Simulation summary

P replacing Sb (PSb) in a sheet of BO₃Sb (1 in 6) was studied in r²SCAN+D3(BJ), where its substitution energy equals -0.21 eV.

Within HSE06, Cr replacing Fe (CrFe) in B₄FeMn₃ [Pm] (1 in 4) (remark: doubtful: it includes the strain energy of another functional's geometry) is found to have a substitution energy of -0.11 eV.